Simulation summary

transition-state theory on optB88-vdW//r2SCAN+rVV10 predicts that the reaction OH* + FC6H4NH2 → C6H5FN* + H2O on methylated amorphous SiO2 with 2.8 Si-CH3/nm² and 1.4 OH/nm² (model of SiOCH) (1.45 nm² cell, gas at 10 Pa) (remark: not checked against measurements; one patch of a glass that a learned potential made; the slab may have a lower form; with estimated vibrations) has an Arrhenius activation energy for product desorption into the gas phase at 250 °C of 0.40 eV and a log10 k in s⁻¹ for the product desorption step at 250 °C of 12.6.